Simulation summary

## Mg₃Zn₃S₄Se₂ in Cm
DFT-PBEsol results
E_form: -0.93 eV per atom